DFT results

Q: What does DFT-r2SCAN give for Ni$_2$Pt$_2$Ru$_3$IrSi$_8$ (space group Cm)?
A: The average DOS within approximately ±0.4 eV of the Fermi level is 0.384 states/eV per atom and the Ir$_2$PtNiSi$_4$–Ru$_2$PtNiSi$_4$ mixing energy (Amm2 endmembers as reference) is -6.052 meV per atom.

Task: estimate the DFT (LDA) result for TaSn2S3Te2Se (space group Cm).
Answer: average DOS within approximately ±0.4 eV of the Fermi level 0.380 states/eV per atom

Task: estimate the DFT-PBEsol result for the point defect Cd$_\text{Ag}$ in silver gold sulfide (AgAuS$_2$) (space group P$\bar{1}$) (substituted fraction x = 1/9).
Answer: average DOS within approximately ±0.4 eV of the Fermi level 0.203 states/eV per atom

Task: estimate the HSE03 result for Ta$_2$CuAl$_5$ intermetallic (space group P4/mmm).
Answer: average DOS within approximately ±0.4 eV of the Fermi level 0.399 states/eV per atom